First-principles data

gas-phase ion-pair formation e⁻ + TiCp(OMe)2 → TiCp(OMe)⁺ + OCH3⁻ + e⁻ / ωB97M-V//ωB97X-D3(BJ) (remark: not checked against measurements) / thermochemical threshold energy at 0 K: 8.82 eV
electron-induced cleavage of a free ZrCl4(OH2) molecule into neutral ZrCl4, the H2O⁺ fragment ion and 2 outgoing electrons / PBE0-D3(BJ)//ωB97X-D3(BJ) (remark: not checked against measurements) / thermochemical threshold energy at 0 K: 12.99 eV
gas-phase dissociative ionization e⁻ + SbH2(NEtMe) → SbH(NEtMe) + H⁺ + 2 e⁻ / B2GP-PLYP-D3(BJ)//ωB97X-D3(BJ) (remark: not checked against measurements) / thermochemical threshold energy at 0 K: 16.12 eV
gas-phase ion-pair formation e⁻ + CH2tBu → Me2C=CH2⁺ + CH3⁻ + e⁻, parent molecule: neopentyl radical / CCSD(T)//ωB97X-D3(BJ) (remark: not checked against measurements) / thermochemical threshold energy at 0 K: 9.97 eV